First-principles data

r²SCAN on r²SCAN+rVV10 geometries predicts that a slab model of the orthorhombic Pca21 HfO2 (001) surface (free-standing, 6 cation layers) (polar axis c, 1×2 cell, with 2 × (OH⁻ added on the positive face and H⁺ added on the negative face), doped with 2 Sc for Hf and 1 O vacancy per 52 Å² cell, dopants in the outermost cation layer at the polarization's positive face) (remark: the same calculation in r2SCAN+rVV10 missed its lab check) has a segregation energy from the film's middle (negative if favorable) of -0.011 eV per Sc.